{"compound": "product adduct in the gas-phase ligand-exchange reaction of GaHF2 with SiH4 to give GaH2F and SiH3F", "system": "spin singlet", "method": "ωB97X-D3(BJ)", "distance between the Ga and F atoms whose bond is broken in the reaction [Å]": 2.19, "gallium-fluorine bond order from Mayer analysis for the bond that the reaction breaks": 0.20, "distance between the Si and H atoms whose bond is broken in the reaction [Å]": 4.07, "silicon-hydrogen bond order from Mayer analysis for the bond that the reaction breaks": 0.00, "d(Ga–H) for the bond formed by the reaction [Å]": 1.56, "Mayer bond order of the Ga–H bond formed in the reaction": 0.96}
{"compound": "abstraction TS for GaF3(g) + SiCl3(g) → GaF2(g) + SiCl3F(g)", "system": "S = 1/2 pathway", "method": "ωB97X-D3(BJ)", "length of the breaking Ga–F bond [Å]": 1.83, "Mayer bond index of the breaking Ga···F bond": 0.73, "incipient Si–F bond distance [Å]": 2.28, "MBO of the forming Si–F bond": 0.27}
{"compound": "pre-reactive complex in the gas-phase reaction of GaF3 with (CH3)2NNH2 forming Ga(CH3N(CH3)NH)F2 and HF", "system": "spin singlet", "method": "ωB97X-D3(BJ)", "distance between the Ga and F atoms whose bond is broken in the reaction [Å]": 1.77, "gallium-fluorine bond order from Mayer analysis for the bond that the reaction breaks": 0.94, "distance between the H and N atoms whose bond is broken in the reaction [Å]": 1.02, "hydrogen-nitrogen bond order from Mayer analysis for the bond that the reaction breaks": 0.97, "d(Ga–N) for the bond formed by the reaction [Å]": 2.02, "Mayer bond order of the Ga–N bond formed in the reaction": 0.62}